First-principles data

## CoSbTe (P21/c)
r2SCAN results
formation energy: -0.2 eV/atom